Computed values

| compound | symmetry | case | theory | remark | Voronoi spin population of the atom [electrons] |
|---|---|---|---|---|---|
| monoclinic HfO2 | - | complex formed by C at the O position and Si at the Hf position, charge -1, spin 1/2, on the O site with 4 Hf at a mean 2.20 Å, about C1 symmetry, nucleus: Si with 3 O at 1.66 to 1.74 Å and 1 C at 1.85 Å, part of the defect, 1.85 Å from the atom with the most spin | PBEsol on HSE06 geometries | this charge is never the stable one | 0.003 |
| 4H-SiC | P63mc | Ir at the Si position, 4H polytype, charge 0, spin 1/2, on the hexagonal site of Si, about Cs symmetry, nucleus: C with 3 Si at 1.84 to 1.86 Å and 1 Ir at 2.05 Å, 2.05 Å from the atom with the most spin | r²SCAN on HSE06 geometries | - | 0.141 |